First-principles data

PBEsol run on La3NOS2 (C2/m) finished: lowest optical phonon at the zone centre (negative if imaginary) = 62.66 cm⁻¹
EAM (force field) run on Ni3Cu2Al (P-3m1) finished: lowest optical phonon at the zone centre (negative if imaginary) = 95.78 cm⁻¹